First-principles data

Cu4 Y5 Zn1 (space group P4/mmm, #123)
functional: r2SCAN
interband ε2 (0.5 eV): 58
interband ε2 (0.75 eV): 54
interband ε2 (1 eV): 30
interband ε2 (1.25 eV): 16
interband ε2 (1.5 eV): 9.0
interband ε2 (2 eV): 7.8

Au1 In1 La2 Ru1 (space group P2₁/m, #11)
functional: r2SCAN
interband ε2 (0.5 eV): 60
interband ε2 (0.75 eV): 46
interband ε2 (1 eV): 37
interband ε2 (1.25 eV): 30
interband ε2 (1.5 eV): 30
interband ε2 (2 eV): 22

Al2 Hf1 (space group I4₁/amd, #141)
functional: r2SCAN
interband ε2 (0.5 eV): 58
interband ε2 (0.75 eV): 44
interband ε2 (1 eV): 35
interband ε2 (1.25 eV): 32
interband ε2 (1.5 eV): 30
interband ε2 (2 eV): 24

La2 Ni2 Zn1 (space group P4/mbm, #127)
functional: r2SCAN
interband ε2 (0.5 eV): 77
interband ε2 (0.75 eV): 58
interband ε2 (1 eV): 51
interband ε2 (1.25 eV): 30
interband ε2 (1.5 eV): 29
interband ε2 (2 eV): 21